tetragonal In$_2$Cu (I4/mcm), under an applied pressure of 20 GPa by SCAN (remark: doubtful: it includes the strain energy of another functional's geometry) => ΔH relative to Fm-3m -62.53 meV atom⁻¹
tetragonal Pb$_2$ZrSnO$_6$ (P4mm), under an applied pressure of 7.5 GPa by revPBE (remark: doubtful: it includes the strain energy of another functional's geometry) => ΔH relative to Fm-3m 0.39 meV atom⁻¹